{"compound": "CoNi2", "space_group": "P63/mmc", "system": "(0001) face", "method": "RPBE", "remark": "on (0001), next to Ni", "Ea(H2S(g) dissociative adsorption, RPBE) [eV]": 0.03, "dissociation barrier of adsorbed H2S (RPBE) [eV]": 0.15, "RPBE transition-state energy for H2S dissociation [eV]": 0.03, "RPBE energy of H2S fragments coadsorbed on neighboring sites [eV]": -1.00}